DFT results

HSE12 run on ZrSrPI [R3m], (11-20) facet, 4.0-Å-thick slab finished: ionization potential = 2.84 eV
PBEsol run on BiScO3 [P21/c], (001) facet, 11.3-Å-thick slab finished: ionization potential = 5.48 eV